Calculated properties

compound; case; method; remark; reaction energy for chemisorption from the gas, with reaction at the surface (negative = exothermic) [eV]
BCl3 adsorbed on bare Si(111), with adatoms and rest atoms (2×2); coverage 0.65 per nm², reacted: split into BCl2 (on Si) and Cl (on Si), 1 B-Cl bond opened; rev-vdW-DF2//r2SCAN+rVV10; "the same calculation in r2SCAN+rVV10 missed its lab check; other products may be lower"; -1.80
acetylacetone (enol) adsorbed on GaN(0001), with H on three in four of the top Ga atoms; coverage 0.95 per nm², reacted: C5H9O2 (with H from the surface, on Ga); rev-vdW-DF2//r2SCAN+rVV10; "not checked against measurements; the slab has an unscreened polarization field; other products may be lower"; -1.69
acetic acid adsorbed on bare tetragonal SrTiO3(001), TiO2-ended; coverage 0.83 per nm², reacted: split into C2H3O2 (on Ti) and H (on O), 1 O-H bond opened; ωB97M-V//r2SCAN+rVV10; "the real surface's reconstruction is left out; other products may be lower"; -2.39